Computed values

crystal & system & method & remark & energy required to push the molecule through the adsorbed layer, relative to the gas [eV] \\
\hline
SiH3CH3 adsorbed on Si-terminated TaSi2(10-12) precovered with 7.9 Br per nm² & 1.53 nm² cell & r2SCAN+rVV10//rev-vdW-DF2 & the layer has a lower arrangement that the search missed; may include a further rebuilding of the surface; a rough estimate, and no saddle; the path's top lies elsewhere & 0.97 \\